Simulation summary

[rev-vdW-DF2] the transition state for diffusion of N into the Al/Ni-terminated NiAl(110) surface, the most weakly bound atom of an adsorbed layer of 10.0 N atoms/nm² (7 per cell), with the others left on the surface, between its most stable site on the surface and that up to 2.15 Å deep (remark: the layer reconstructs the surface, and other reconstructions may be lower): largest displacement of a host atom (in the cell, from all its N atoms together) = 2.11 Å, strain energy of the host lattice (in the cell, from all its N atoms together) = 7.27 eV